At the r2SCAN level, Cu4 La1 P3 in No. 129 shows a band centre from the Fermi level (filled shells, P 3p) of -4.52 eV.
According to GW (G₀W₀@HSE06), Ag1 B1 Hg2 Se4 in No. 82 has a theoretical least direct gap of 0.84 eV, a quasiparticle weight at valence top of 0.75 and a quasiparticle weight at conduction bottom of 0.78.